ZnBeC2N4 (C222, #21) was studied in rev-vdW-DF2, where its volume equals 11.2 Å³ per atom. Within HSE06 hybrid DFT, cubic double perovskite Sr2CdWO6 (Fm-3m) is found to have a computed least direct gap of 4.65 eV. Within r2SCAN meta-GGA, AlPtIrLi (R3m, #160) is found to have a magnetic moment of 0.00 μB per atom. AuCuPt2 (R-3m, #166) was studied in r2SCAN meta-GGA, where its volume equals 15.0 Å³ per atom. BaCdBi (P-6m2) was studied in r2SCAN+rVV10 (remark: the magnetic order is undecided), where its largest atomic moment equals 0.09 μB, its magnetisation equals 0.05 T and its size of the spin polarisation at Fermi level equals 17 %. PtLi3Si (R3m, #160) was studied in DFT (PBEsol), where its formation energy equals -0.61 eV per atom. NiW3Ti2 (P4/mmm, #123) was studied in DFT (PBEsol), where its resistivity at 300 K of a square wire 8 nm wide equals 29.3 μΩ cm. ordered Zr0.5Ti0.5S2 (P2/m, #10) was studied in r2SCAN+rVV10, where its formation energy equals -1.63 eV per atom.